Simulation summary

When CsCa(N3)3·H2O (P-1, #2) is calculated with HSE, the calculated Eg (direct) is 5.41 eV and the calculated band gap including spin-orbit coupling is 5.41 eV. We ran HSE on PtCa6O8 (Fm-3m, #225) and found that its calculated energy gap is 3.59 eV. We ran r²SCAN on PtY6O12 (R-3, #148) and found that its ρλ along the worst axis is 282 ×10⁻¹⁶ Ω m² and its transport spin polarisation is -100 %. We ran r²SCAN on HfZr2Ni4P4 (Pm) and found that its Hf 5d PDOS at EF (states/eV/Hf atom) is 0.25, its Zr 4d PDOS at EF (states/eV/Zr atom) is 0.37, its Ni 3d PDOS at EF (states/eV/Ni atom) is 0.22 and its P 3p PDOS at EF (states/eV/P atom) is 0.082. When AlZn6Ag5 (Immm, #71) is calculated with r²SCAN, the ε1 at 633 nm is -21 and the imaginary permittivity ε″ at 633 nm is 20. We ran r²SCAN on IrFe2Mn (P4/mmm, #123) and found that its elastic modulus c11 is 277 GPa, its elastic modulus c12 is 183 GPa, its elastic modulus c13 is 118 GPa, its elastic modulus c33 is 269 GPa, its elastic modulus c44 is 141 GPa and its elastic modulus c66 is 182 GPa. When CsRb2Bi2Br9 (P-3m1) is calculated with r2SCAN+rVV10, the formation energy relative to the convex hull is 18 meV per atom, the energy of cohesion is 2.86 eV/atom, the density ρ is 4.60 g cm⁻³ and the ΔHf (incl. SOC) is -1.320 eV/atom. When HfNi4Si2 (P42/mnm) is calculated with r²SCAN, the ρλ along the worst axis is 16.5 ×10⁻¹⁶ Ω m².